When a Mn-on-Co substitution (Mn_Co) in NbIrCo4 in F-43m (site fraction 1/16) is calculated with DFT-PBEsol, the DOS within ~0.4 eV of EF is 1.316 states/eV per atom, the spin polarisation in the vicinity of the Fermi level is -39.25 %, the total magnetization of the cell is 20.63 μ_B and the maximum local spin moment is 1.943 μ_B.
When a neutral Mg vacancy defect (Vac_Mg) in Mg2Ni3B in R-3m (24-atom supercell) is calculated with r²SCAN-L, the DOS within ~0.4 eV of EF is 0.543 states/eV per atom.
We ran SG4 on neutral Te on the Cu site (Te_Cu) (11-fold site) in Cu2Te in C2/m (24-atom supercell) and found that its DOS within ~0.4 eV of EF is 0.289 states/eV per atom.
When VCrIr6 in P-6m2 is calculated with vdW-DF-C09, the DOS within ~0.4 eV of EF is 0.643 states/eV per atom.
When V substituting for Mo in A15 Mo3Ge in Pm-3n (1 in 24) is calculated with r²SCAN+SOC, the DOS within ~0.4 eV of EF is 0.485 states/eV per atom.
When MgYSc4Se8 in R3m is calculated with DFT (LDA), the DOS within ~0.4 eV of EF is 0.519 states/eV per atom.
We ran DFT-PBEsol on a La-on-Sr substitution (La_Sr) in SrMgAuAg in R3m (site fraction 1/13) and found that its DOS within ~0.4 eV of EF is 0.453 states/eV per atom.
We ran DFT-HSE06 on Ca2AgGa6Sn in C222 and found that its DOS within ~0.4 eV of EF is 0.192 states/eV per atom.
We ran DFT-PBEsol on a neutral Ni vacancy defect (Vac_Ni) (site 2 of 3) in CoNi7 in P-6m2 (24-atom supercell) and found that its DOS within ~0.4 eV of EF is 1.481 states/eV per atom, its spin polarisation in the vicinity of the Fermi level is -69.93 %, its total magnetization of the cell is 18.3 μ_B and its maximum local spin moment is 1.844 μ_B.
We ran rMGGAC on a Te-on-Se substitution (Te_Se) (site 4 of 7) in TaW3SSe7 in Cm (dopant: Te, 14.3%) and found that its DOS within ~0.4 eV of EF is 0.265 states/eV per atom.
We ran SOGGA on a Co-on-Mn substitution (Co_Mn) in TiMn2Al in P4/mmm (site fraction 1/16) and found that its DOS within ~0.4 eV of EF is 0.716 states/eV per atom, its spin polarisation in the vicinity of the Fermi level is -55.24 %, its total magnetization of the cell is 21 μ_B and its maximum local spin moment is 1.745 μ_B.
When a B-on-Ge substitution (B_Ge) (site 4 of 5) in ordered Sn0.1Ge0.9 in Cm (site fraction 1/27) is calculated with GFN1-xTB (tight binding), the DOS within ~0.4 eV of EF is 0.163 states/eV per atom.